{"formula": "trigonal CsKHfF6", "sg": "No. 149", "xc": "MS-PBEl", "remark": "doubtful", "harmonic average of the effective mass of holes over crystal directions [m_0]": 5.393}